Sc2IrBiO8 in Cmmm, neutral Ir antisite on the Sc site (Ir_Sc), 24 atoms/cell by PBEsol (remark: not the ground state) => density of states within about 0.4 eV of the Fermi level 0.415 states/eV per atom, net spin moment of the cell 0.000 μB, largest spin moment on one atom 0.000 μB
Pt7Cu in Fm-3m, substitutional Rh impurity at the Cu site (Rh_Cu), on 1 of 4 sublattice sites by PBEsol (remark: doubtful) => density of states within about 0.4 eV of the Fermi level 1.295 states/eV per atom
NbSn4S6Se4 in P3m1, substitutional Te impurity at the Se site (Te_Se) (site 3 of 4), on 1 of 12 sublattice sites by HSE06+D3(BJ) (remark: doubtful: the cells may differ in a second way, such as a distortion that only some of them made, so their differences needn't come from the stated change) => density of states within about 0.4 eV of the Fermi level 0.130 states/eV per atom
Fe6Co2Pd3Ni in P4mm by r2SCAN => density of states within about 0.4 eV of the Fermi level 0.609 states/eV per atom, spin polarisation near the Fermi level -59.40 %, largest spin moment on one atom 3.175 μB
MgCuAs in P3m1 by LDA (remark: doubtful: the average over energy may be far from the value at the Fermi level itself, and can even change the other way) => density of states within about 0.4 eV of the Fermi level 0.156 states/eV per atom
WSi2O6 in C2/c, substitutional Mo impurity at the W site (Mo_W), on 1 of 4 sublattice sites by PBEsol => density of states within about 0.4 eV of the Fermi level 0.124 states/eV per atom
Pt5SSe9 in P3m1, neutral Se vacancy (site 2 of 9), 60-atom cell by r2SCAN+D3(BJ) => density of states within about 0.4 eV of the Fermi level 0.221 states/eV per atom
RuNi3Al4 in Cmmm by PBEsol => density of states within about 0.4 eV of the Fermi level 0.466 states/eV per atom
MnIrPt2 in P4/mmm by PBEsol => density of states within about 0.4 eV of the Fermi level 0.880 states/eV per atom, largest spin moment on one atom 3.422 μB
In4Au3SnBi in P3m1, Cd substituting for In (site 2 of 4), 1 in 16 by r2SCAN+SOC => density of states within about 0.4 eV of the Fermi level 0.342 states/eV per atom
Sr5InGe2 in Fmmm by r2SCAN+D3(BJ)-ATM => density of states within about 0.4 eV of the Fermi level 0.714 states/eV per atom
VRh2Ga in P4/mmm, substitutional Ru impurity at the Rh site (Ru_Rh), on 1 of 16 sublattice sites by r2SCAN (remark: doubtful: the cells may differ in a second way, such as a distortion that only some of them made, so their differences needn't come from the stated change) => density of states within about 0.4 eV of the Fermi level 0.622 states/eV per atom